Within MACE-MPA-0 (machine-learned potential), GaAl2N3 in Cm (Cm order with 39% unlike pairs) is found to have a relative energy taking the Cm atomic ordering with 44% unlike-species pairs as zero of -0.969 meV/atom.